{"formula": "Pt₂MnAl", "sg": "I4/mmm, #139", "case": "(112) face", "xc": "r2SCAN", "work function Φ [eV]": 4.80}
{"formula": "CaBiO₃", "sg": "P2₁/c, #14", "case": "(113̄) face", "xc": "r2SCAN+rVV10", "surface energy σ [J/m²]": 0.97}
{"formula": "Y₆CoBi₂", "sg": "P6̄2m, #189", "case": "spin polarisation off", "xc": "r2SCAN", "theoretical electronic band gap [eV]": 0.00}
{"formula": "SrInBi2", "sg": "P4/nmm", "xc": "r2SCAN+rVV10", "area-averaged γ of the equilibrium crystal shape (ECS) [J/m²]": 0.395, "particle flatness (Wulff model)": 1, "degree of elongation of the equilibrium particle shape": 1.15, "ECS sphericity": 0.93, "E_f of a 5 nm nanoparticle [eV/atom]": -0.384}